Simulation summary

crystal; symmetry; functional; result
CaN2; I4/mmm; r²SCAN; "surface energy weighted by Wulff facet area fractions 0.52 J m⁻²; Wulff area ratio A_{hkl}/A_total for the dominant form 74 %; flatness of the minimum-surface-energy crystal shape 1; Wulff shape elongation 1.42; formation energy ΔE_f for a 5 nm crystallite -0.584 eV/atom"
VW12Pb; I4/mmm; r²SCAN; "surface energy weighted by Wulff facet area fractions 0.73 J m⁻²; Wulff area ratio A_{hkl}/A_total for the dominant form 84 %; flatness of the minimum-surface-energy crystal shape 9.83; Wulff shape elongation 1; sphericity of the Wulff shape 0.44"